r2SCAN+rVV10 predicts that ScN (100) (Fm3̄m) covered by ScS (100) (Fm3̄m) has a smallest cross-interface atomic separation of 2.10 angstrom and an interface dipole Δ of -0.25 eV.
r2SCAN+rVV10 gives Au₂O₃ (110) (Fdd2) covered by ZrO₂ (001) (P4₂/nmc) a smallest cross-interface atomic separation of 1.96 angstrom and an interface dipole Δ of 0.40 eV.
r2SCAN+rVV10 predicts that IrAs₃ (100) (Im3̄) covered by NbRh₃ (100) (Pm3̄m) has a smallest cross-interface atomic separation of 2.31 angstrom and an interface dipole Δ of -0.39 eV.
r2SCAN+rVV10 predicts that Fm-3m YB12(100) on I4/mmm Sr2ZnN2(001) has a smallest cross-interface atomic separation of 1.43 angstrom and an interface dipole Δ of 4.21 eV.